| compound | space group | system | functional | remark | result |
|---|---|---|---|---|---|
| lutetium silicide (LuSi) | Cmcm, orthorhombic | - | r2SCAN with spin–orbit coupling | not checked against measurements | Fermi surface area summed over both spins 19.1 Å⁻²; mean Fermi velocity 5.88 ×10⁵ m/s; density of states at the Fermi level 0.420 states/(eV atom) |
| gaseous MoO(acac)⁺ | - | triplet, cation of: (acetylacetonato)oxomolybdenum | ωB97X-D3(BJ) | - | Hirshfeld charge on the Mo atom 1.07 e; Hirshfeld charge on the lone O on the central Mo -0.26 e; Hirshfeld charge on the acetylacetonato ligand 0.20 e; Hirshfeld spin population on the Mo atom 1.91; Hirshfeld spin population on the lone O on the central Mo -0.06; Hirshfeld spin population on the acetylacetonato ligand 0.15 |